Simulation summary

When TiSnO3 (P-31c) is calculated with r2SCAN meta-GGA, the atomic volume is 16.1 Å³ per atom.
We ran a photodiode's simulation (drift-diffusion, with HSE06's gap and AMSET on r²SCAN's bands) on CsGeCl3 (Cmc21) and found that its photodiode cut-off frequency is 18.42 GHz, its bandwidth-efficiency product (BEP) is 18.07 GHz, its J<sub>sat</sub> is 3743.8 A/cm² and its QE at 430 nm is 98 %.